| compound | space group | functional | mixing energy relative to TiRhAs and TiRhP in the F-43m structure [meV atom⁻¹] |
|---|---|---|---|
| tetragonal Ti2Rh2AsP | P-4m2 | vdW-DF3-opt2 | 4.946 |